{"compound": "extra magnesium atom in organosilicate glass (SiCOH) in which every Si bears one methyl group", "system": "charge 0, mean over cells' lowest sites", "method": "r2SCAN+rVV10 on r2SCAN geometries", "remark": "not checked against measurements; the glass is a bond-switching model", "solution energy with respect to elemental bulk Mg [eV]": 0.92, "incorporation energy relative to an isolated Mg atom [eV]": -0.89}
{"compound": "Ta5N6", "space_group": "P6_3/mcm, hexagonal", "system": "Cu at an interstitial site (Cu_i)", "method": "PBEsol on r2SCAN geometries", "remark": "not checked against measurements", "Cu defect formation energy (reference: elemental bulk Cu) [eV]": 2.65}